1. perovskite PbRuO3 in Pnma: DFT (r2SCAN) volume per atom 12.4 A^3/atom
2. RbCrMo2O8 in P-3: r²SCAN+rVV10 theoretical density 4.01 g/cc, E_hull (compound itself excluded from the hull) -4 meV/atom, E_coh per atom 5.55 eV/atom
3. FeOF in Pmn21: hybrid DFT (HSE06) computed band gap 3.91 eV
4. CsInF3 in Fm-3m: hybrid DFT (HSE06) computed smallest valence-to-conduction band separation at the same k-point 4.39 eV